r2SCAN on HSE06 geometries gives Co on Al's site in α-Al2O3 in R-3c (charge -1, spin 3/2, about C3 symmetry, nucleus: Al with 6 O at 1.81 to 1.98 Å, 3.57 Å from the atom with the most spin, mean of 3 alike) (remark: the isotropic part lacks core polarization) a ²⁷Al Fermi contact coupling A$_{iso}$ of 0.56 MHz and a ²⁷Al anisotropic hyperfine constant b (A∥ = a + 2b) of 0.43 MHz.
RPBE//rev-vdW-DF2 gives the surface reaction CHCHCC_ads → C$_{2}$H$_{2}$_ads + C2_ads at the Co/Si-terminated (110) surface of CoSi$_{2}$ an E$_{a}$ from the adsorbed reactant of 1.23 eV.
rev-vdW-DF2 gives AlH(CH$_{3}$)* on Al/Ni-terminated NiAl(110) bearing 3.0 pre-adsorbed N,N′-dimethylacetamidinate (Me-amd) ligands per nm² (1.64 nm² cell, Me-amd: N,N'-dimethylacetamidinate) a net atoms-in-molecules (AIM) charge of the adsorbate of 0.75 e, a work function shift upon adsorption of -0.04 eV and an ω$_{max}$ of the adsorbate (harmonic) of 3019 cm-1.
r2SCAN predicts that a Ga atom (bonded to 5 O; 3.35 Å from the defect) at an O vacancy holding one H (charge -1; as H on metal; the missing O was bonded to 3 Ga; nearest metals Ga at 1.8 Å, Ga at 1.8 Å, Ga at 2.5 Å, Ga at 3.4 Å and Ga at 3.7 Å) in amorphous oxide of Ga and Zn in the atomic ratio 5:1 (remark: not checked against measurements; a learned potential made the glass; metals trap two of the electrons; without the cell's charged background, about 0.2 eV higher per unit of positive charge; with the core hole its sign may differ) has an initial-state ΔBE(Ga 1s) vs. the Ga mean in the defect-free film of -0.53 eV and an initial-state gallium 1s core-electron binding energy minus that of the same atom without the defect of -0.55 eV.
PBEsol on HSE06 geometries gives the $\mathrm{Ta_{Hf}}$–$\mathrm{Al_{Hf}}$ pair in baddeleyite-type hafnium dioxide (charge +1, spin 1/2, about C1 symmetry, nucleus: Al with 6 O at 1.84 to 2.10 Å, part of the defect, 2.08 Å from the atom with the most spin) (remark: a lower, rearranged state exists; the isotropic part lacks core polarization) a ²⁷Al Fermi contact coupling A$_{iso}$ of -16.3 MHz and a ²⁷Al anisotropic hyperfine constant b (A∥ = a + 2b) of 0.48 MHz.
LAK on r2SCAN geometries gives BAs (F-43m) with C on 6.25% of the As sites (2.3×10²¹ cm⁻³) (periodic array of neutral dopants, at the undoped r2SCAN lattice, no spin-orbit coupling) (remark: not checked against measurements) a VBM shift upon doping, with host-core alignment of 0.141 eV, a retained spectral weight at the valence band maximum (VBM) of 96 %, a projection of the VBM state onto C of 3.7 %, a doping-induced conduction band edge shift (aligned at the host cores) of 0.136 eV, a remaining spectral weight at the bottom of the conduction band of 98 % and a C contribution to the conduction band minimum of 0.6 %.
BEEF-vdW on rev-vdW-DF2 geometries gives an ordered monolayer of the alkyne C6H10 (R-C≡CH → RCC* + ½ H2, R = butyl) on bare Al(111) (4.15 molecules per nm², 2 per cell) (remark: not checked against measurements) a bare-substrate work function of 4.28 eV.
r2SCAN ΔSCF on r2SCAN+rVV10 geometries gives a C atom (in C4H10Al; bonded to 2 H, C and Al; one of 2 alike) of reacted AlEt3 (split into C4H11AlO (with OH from the slab, with no bond to the surface) and C2H5 (on Si)) on (OH + H)/Si$_{0.5}$Ge$_{0.5}$(100) (Si–OH and Ge–H on each dimer, alternate sides of the row) (coverage 0.82 × 10¹⁴ cm⁻²) (remark: not checked against measurements; one random arrangement of the alloy; other products may be lower) a C 1s binding energy shift relative to C bonded to 2 H, C and Al in gas-phase triethylaluminum of -0.80 eV, a C 1s ΔBE (initial state) relative to C bonded to Al, C and 2 H in gaseous AlEt3 of 0.31 eV and a final-state (screening) contribution to the C 1s core-level shift relative to C bonded to 2 H, C and Al in gaseous AlEt3 of -1.11 eV.
RPBE//rev-vdW-DF2 gives the reaction Mo(C6H6)* → Mo(cyclo[CCHCHCHCHCH])* + H* on Si-terminated Mo3Si(110) precovered with 17.7 Si per nm² (supercell area of 1.35 nm²) (remark: the barrier may be far too high, as the path may not begin at the reactant's lowest pose; the surface itself rearranges; the search may have missed a lower arrangement of the layer; the barrier may be too low, as DFT didn't follow the whole path; it binds differently on the clean surface) a ΔΔE_TS (covered − clean, each vs. gas phase) of -0.50 eV.
r2SCAN+rVV10 predicts that the reaction N-H* + InMe3 → N-InMe2* + CH4 (first ligand exchange) on θ-TaN(0001) with 1 ML NH on the bulk-continuation N sites (0.89 nm² supercell) (remark: not checked against measurements; its electronic state is in doubt) has an E$_{ads}$ before reaction (negative = bound) of -0.82 eV and a ΔE$_{rxn}$ from the separated reactants to the separated products of -1.32 eV.
ωB97M-V/C-PCM//B3LYP-D4 predicts that the aqueous cleavage of the Si-Si bond of Si(SiH3)2F-SiH3 (a cluster model of silicon) by NH2O⁻ (3 further explicit waters, etchant at 1 mol/L, associative path) (remark: this method missed its lab check; no saddle was found, so a constrained structure stands in for it) has a relative Gibbs energy of TS1 (Si-O formation, 25 °C, separated reactants taken as zero) of 30.9 kJ mol⁻¹.
r2SCAN molecular dynamics predicts that the B primary knock-on atom (PKA) in boron nitride (BN) (hexagonal BN structure, bonded to 3 N, 192-atom cell at 0 K, at r2SCAN+rVV10's lattice, kicked about 3° off [10-10], 59° from pointing at a bonded neighbour, on a line that passes 0.1 Å from the N atom 2.9 Å ahead, one trajectory after a recoil of 67.5 eV) has a PKA kinetic energy at t = 2.28 fs of 60.65 eV, a PKA kinetic energy at t = 3.28 fs of 58.10 eV, a PKA kinetic energy at t = 4.67 fs of 52.57 eV, a PKA kinetic energy at t = 6.87 fs of 17.33 eV, a PKA kinetic energy at t = 10.38 fs of 4.12 eV and a PKA kinetic energy at t = 15.36 fs of 2.99 eV.
r2SCAN-D4/SMD//B3LYP-D4 predicts that acidic Mo–N hydrolysis of MoO$_{2}$(OH)-NHMoO$_{2}$OH (oxidized Mo nitride surface cluster) with H$_{3}$O⁺(aq) (hydrolytic pathway, 1 M etchant, 3 added explicit waters) (remark: this method missed its lab check; the metal has fewer neighbors than in many solids, so may react far more easily than its film; the metal may hold too few waters; ωB97M-V's barriers on metals are below measured ones; forms with a further bridge, which can be much lower, were left out) has a Gibbs free energy barrier at 25 °C (largest rise from the reactants or any preceding minimum) of 30.4 kJ mol⁻¹ and a log10 of the pseudo-first-order Eyring rate constant per bond in s⁻¹ at 25 °C and 1 mol/L etchant of 7.5.
r2SCAN gives Al-substituted ZnTe (F-43m, 3.12% Al occupancy on the Zn site, 5.6×10²⁰ cm⁻³) (periodically repeated neutral impurity, at the pure host's r2SCAN+rVV10 lattice constants, SOC not included) (remark: not checked against measurements) a VBM shift upon doping, with host-core alignment of -0.055 eV, a retained spectral weight at the valence band maximum (VBM) of 98 %, a projection of the VBM state onto Al of 0.1 %, a doping-induced conduction band edge shift (aligned at the host cores) of -0.074 eV, a remaining spectral weight at the bottom of the conduction band of 94 % and an Al contribution to the conduction band minimum of 4.2 %.
r2SCAN+rVV10//rev-vdW-DF2 gives the reaction Al(CH3)2Cl* → Al(CH3)2* + Cl* on Al-terminated θ-CuAl2(001) precovered with 3.8 (Cp) per nm² (supercell area of 1.83 nm²) (remark: the same calculation in rev-vdW-DF2 missed its lab check on clean surfaces' barriers; the barrier may be far too high, as the path may not begin at the reactant's lowest pose; the surface itself rearranges; the layer rearranges into a higher form than its reference, and a lower one may exist; the search may have missed a lower arrangement of the layer; any barrier to entering the layer is left out; only an estimate, as no saddle converged) a TS energy vs. gas-phase reactant of 0.40 eV.
CCSD(T)//ωB97X-D3(BJ) predicts that the bimolecular gas-phase exchange GeCl$_{2}$(CH$_{3}$)$_{2}$ + Al(CH$_{3}$)$_{3}$ → GeCl(CH$_{3}$)$_{3}$ + Al(CH$_{3}$)$_{2}$Cl (remark: not checked against measurements) has a ΔH of reaction at 298 K of -88.4 kJ mol⁻¹.
DD-r2SCAN predicts that the $\mathrm{V_{Zn}}$–$\mathrm{V_{Se}}$ pair in zincblende zinc(II) selenide (most stable configuration of each charge state) (remark: not checked against measurements) has a trap level E$_{t}$ − E$_{v}$ (0/-2) of 2.22 eV, a linear pressure coefficient of ε(0/-2) − E$_{VBM}$ of -129 meV/GPa and a pressure coefficient of E$_{C}$ − ε(0/-2) of 199 meV/GPa.
BEEF-vdW on rescaled rev-vdW-DF2 geometries predicts that out-diffusion of hydrogen at the (111) face of molybdenum (from the preferred subsurface site in the top 2.15 Å to the preferred adsorption site, at 1.9 H atoms per nm²) (remark: the same calculation in rev-vdW-DF2 missed its lab check; run without spin, though it may be magnetic) has a ZPE-uncorrected overall barrier of 0.37 eV.
r2SCAN gives sulfur trapped by the oxygen vacancy in ruthenium oxide (RuO$_{2}$) in P4$_{2}$/mnm, No. 136 (remark: not checked against measurements; run without spin, though r2SCAN would give the crystal moments) a log₁₀ c$_{v}$ for 50% S trapping at 100 °C (c$_{v}$ in vacancies per host atom) of -60.9, a log₁₀ c$_{v}$ for 50% S trapping at 400 °C (c$_{v}$ in vacancies per host atom) of -33.9 and a log₁₀ c$_{v}$ for 50% S trapping at 800 °C (c$_{v}$ in vacancies per host atom) of -21.4.
PBEsol on r2SCAN geometries predicts that vacancy-mediated La diffusion in niobium mononitride (NbN) in P$\bar{6}$m2, No. 187 (replacing niobium, with a niobium-site vacancy as its partner) (remark: not checked against measurements) has a solute–vacancy binding energy (positive = attractive) of 1.60 eV.
PBE0-D3(BJ)//ωB97X-D3(BJ) gives the gas-phase dissociative ionization e⁻ + W(CO)5(py) → W(CO)4(py) + CO⁺ + 2 e⁻ (py: pyridine) (remark: not checked against measurements) a thermodynamic energy threshold E$_{thr}$ at 0 K of 15.88 eV.
HSE06 predicts that the point defect $\mathrm{Ga_{Si}}$ in zircon-type ZrSiO$_{4}$ (remark: a further charge may be stable; not checked against measurements) has a lower end of the stable charge-state range of -1 e.
r2SCAN predicts that C diffusion along the coincidence interface of Cu(111) with N-terminated WC-type TaN(0001) (matched at 4:3 surface cells, rotated by 30°, TaN strained by -0.6% and -0.6%) (remark: this method missed its lab check; an idealized interface) has a ΔE$_{seg}$ (reference: most stable solute site in bulk Cu, negative = segregation favored) of -0.33 eV.
PBE0-D3(BJ)//ωB97X-D3(BJ) predicts that the gas-phase reaction Ru(C2H5)Cp(CO)2 + Si(NH2)(OSiH3)3 → Ru(NHSi(OSiH3)3)Cp(CO)2 + C2H6 (second reactant: a molecular model of an amino group on oxide; surface modeled: silicon oxynitride) (remark: not checked against measurements) has a TS enthalpy at 298 K relative to separated reactants (singlet pathway, step 3 of 3) of 26.9 kJ mol⁻¹.
TASK on r2SCAN geometries predicts that cubic SrTiO3 (Pm-3m) with Ta on 3.7% of the Ti sites (6.2×10²⁰ cm⁻³) (periodic array of neutral dopants, at the undoped r2SCAN lattice, no spin-orbit coupling) (remark: not checked against measurements; forms that distort the whole host were lower) has a doping-induced shift of the lowest sublevel of the split valence band edge of -0.153 eV, a spectral weight of the lowest sublevel of the split valence band edge of 13 %, an energy shift upon doping of the second-lowest component of the split valence band maximum of -0.034 eV and a Bloch spectral weight of the second level of the split VBM in order of increasing energy of 87 %.
PBEsol on HSE06 geometries predicts that Pd on Ti's site in rutile TiO2 in P42/mnm (charge -2, spin 1, about D2h symmetry, nucleus: Pd with 6 O at 2.10 to 2.16 Å, part of the defect and with the most spin) (remark: transition-metal guests' couplings missed their lab check; the orbital term is left out, and may be large) has a ¹⁰⁵Pd isotropic hyperfine coupling constant A$_{iso}$ of 46.6 MHz and a b(¹⁰⁵Pd) [A∥ = a + 2b] of 3.15 MHz.
HSE06 (relaxed in HSE06) predicts that amorphous indium gallium oxide (In:Ga = 1:5 in atomic ratio) with interstitial oxygen (remark: a learned potential made the glass; not checked against measurements, and a related check on crystals missed) has a standard deviation of the effective correlation energy (U) among sites of 0.33 eV.
RPBE//rev-vdW-DF2 gives the Al(acac) adsorbate on the (111) face of Pt (acac: acetylacetonate) (remark: the same calculation in rev-vdW-DF2 missed its lab check) a ΔE$_{f}$ [Al(s), CH$_{4}$(g), H$_{2}$O(g), H$_{2}$(g) reference] of 2.99 eV.
optB88-vdW on rev-vdW-DF2 geometries gives an ordered monolayer of the alkyne C6H10 (Ge-H* + R-C≡CH → Ge-CH=CHR*, R = butyl) on Ge(111), with one H on each top Ge atom (3.61 molecules per nm², 1 per cell) (remark: not checked against measurements) a reaction energy per molecule relative to the uncoated surface and gas-phase molecules (negative = favorable) of -2.29 eV.
HSE06 predicts that the $\mathrm{H_{i}}$–$\mathrm{Mn_{Ga}}$ pair in hexagonal gallium(III) nitride (charge 0, spin 5/2, about C3v symmetry, nucleus: H with 1 N at 1.01 Å and 1 Mn at 1.90 Å, part of the defect, 1.9 Å from the atom with the most spin) has a ¹H Fermi contact coupling of -5.55 MHz, a ¹H anisotropic hyperfine constant b (A∥ = a + 2b) of 12.7 MHz, a site spin magnetisation (Voronoi-cell integration) of 0.114 electrons, a s-projected spin magnetization within the atom's PAW sphere of -0.006 electrons and a PAW-sphere p spin population of the atom of 0.010 electrons.
LAK on r2SCAN geometries gives Se-substituted GaP (F-43m, 3.12% Se occupancy on the P site, 7.7×10²⁰ cm⁻³) (periodic dopants in charge state q = 0, undoped lattice parameters from r2SCAN, w/o SOC) (remark: not checked against measurements) an energy separation of the L valley from the lowest conduction band minimum in the undoped crystal of 0.230 eV, a doping-induced shift of the L valley relative to the conduction band edge of 0.026 eV, a position of the Γ conduction-band minimum relative to E$_{c}$ before doping of 0.665 eV and a change from undoped to doped in the band-edge-referenced energy of the conduction valley at k = 0 of -0.016 eV.
HSE06 on r2SCAN geometries predicts that MgZnO$_{2}$ (Pmc21) with 12.5% of the Zn sites occupied by Si (2.6×10²¹ cm⁻³) (ordered alloy, charge-neutral dopants repeated periodically, cell at the pristine-host r2SCAN lattice, dopant site symmetry m (Cs), spin-orbit omitted) (remark: not checked against measurements) has a theoretical band gap of the pristine host of 3.845 eV.